First-principles data

NaCa₃MgRu₂Si₂ (space group P4/nmm) by r²SCAN+rVV10 => net magnetization 0.00 μB/atom
Hf₂₁TlC₁₄Sb₁₃N (space group R3) by r²SCAN => net magnetization 0.00 μB/atom
LiTmZrSe₄ (space group P4₁22) by r²SCAN (remark: 4f moments left out) => net magnetization 0.00 μB/atom
NbZnAl₂ (space group I-4m2) by r²SCAN => net magnetization 0.00 μB/atom
Sc2HfTiIr4 (space group Immm) by r²SCAN => net magnetization 0.00 μB/atom
TaReO₆ (space group P4/n) by r²SCAN+rVV10 => net magnetization 0.00 μB/atom
Ni₂SnAs (space group Pbcm) by r²SCAN+rVV10 => net magnetization 0.00 μB/atom
AuScW₂O₈ (space group C2/c) by r²SCAN => net magnetization 0.00 μB/atom
Ti₇WSnO (space group C222₁) by r²SCAN => net magnetization 0.00 μB/atom
RbBa₃Te₃Br (space group P4/mmm) by r²SCAN+rVV10 => net magnetization 0.00 μB/atom
Na3Zr6N8 (space group P-3m1) by r²SCAN => net magnetization 0.00 μB/atom
Ca₂Ni₃O₈ (space group C2/m) by r²SCAN+U => net magnetization 0.00 μB/atom
ScH2I (space group P21/m) by r²SCAN => net magnetization 0.00 μB/atom
LiLa₄Zn₃ (space group I4/mmm) by r²SCAN (remark: the magnetic order is undecided) => net magnetization 0.06 μB/atom
BeRh₂O₄ (space group Pnma) by HSE06 => net magnetization 0.00 μB/atom
Nb₂PdSe₆ (space group C2/m) by r²SCAN+rVV10 => net magnetization 0.00 μB/atom
CaScO₂ (space group R-3m) by r²SCAN => net magnetization 0.00 μB/atom
La₂TeO₆ (space group P2/c) by r²SCAN => net magnetization 0.00 μB/atom
CsPt₄CdB₂ (space group I-42m) by r²SCAN => net magnetization 0.00 μB/atom
delafossite AgInO₂ by r²SCAN => net magnetization 0.00 μB/atom
Nb₄RuPt₃ (space group I4/mmm) by r²SCAN => net magnetization 0.00 μB/atom
MgInPSe (space group Pmn2₁) by r²SCAN+rVV10 => net magnetization 0.00 μB/atom
TiPd₄Zn₃ (space group P2₁/m) by r²SCAN => net magnetization 0.00 μB/atom
NbCoAl (space group Cmcm) by PBEsol => net magnetization 0.00 μB/atom